Within TASK, interstitial H near the a-Al₂O₃/a-SiO₂ interface (depth of 4.9 Å in amorphous Al₂O₃ from interface 2, 1 O neighbor(s) in charge state +1, 2 Al neighbor(s) in charge state -1) (remark: one site in one model; includes a wider rearrangement of the stack; not converged with the cell's size; the same calculation in HSE06 missed its lab check) is found to have a transition level above valence band of amorphous Al2O3 (+1/-1) of 2.80 eV.